Computed values

Calculations on $\mathrm{N_{i}}$ in HfZrO$_4$ (HZO) (space group Pc) (spin magnetic moments of 0 and 1 μB in charge states +3 and +2, respectively, metastable in charge state +2) with HSE06 + one-dimensional multiphonon theory (remark: the carrier changes its orbital on the way; one vibration describes it poorly; the host also self-traps holes; such values missed their lab check badly, and real capture can be far faster) yield a direct multiphonon capture cross-section at 300 K (hole capture at charge +2) of 7.4e-20 cm², a direct multiphonon capture cross-section at 150 K (hole capture at charge +2) of 3.4e-21 cm², a direct multiphonon capture cross-section at 450 K (hole capture at charge +2) of 3.6e-19 cm², a direct multiphonon capture coefficient at 300 K (hole capture at charge +2) of 5.5e-13 cm³/s and an activation energy of the capture cross-section near 300 K (hole capture at charge +2) of 0.11 eV.
With HSE06 + one-dimensional multiphonon theory, we obtain for Al on Ga's site next to interstitial H in wurtzite GaN (space group P63mc) (net spin 1 μB at charge 0 and 0 μB at charge -1) (remark: one charge is never the lowest (negative U); the pair isn't bound at some charges; from an extrapolated curve; other routes probably dominate; such values missed their lab check badly, and real capture can be far faster) a direct multiphonon capture cross-section at 300 K (hole capture at charge -1) of 2.1e-17 cm², a direct multiphonon capture cross-section at 150 K (hole capture at charge -1) of 1.8e-17 cm², a direct multiphonon capture cross-section at 450 K (hole capture at charge -1) of 3.7e-17 cm², a direct multiphonon capture coefficient at 300 K (hole capture at charge -1) of 2.1e-10 cm³/s and an activation energy of the capture cross-section near 300 K (hole capture at charge -1) of 0.03 eV.